compound  symmetry  method  unit-cell parameter a [angstrom]  b-axis length [angstrom]  length of lattice vector c [angstrom]  conventional unit cell angle β [°]
ordered Hf0.5Zr0.5N  #12  PBE  10.70  3.226  5.605  100.1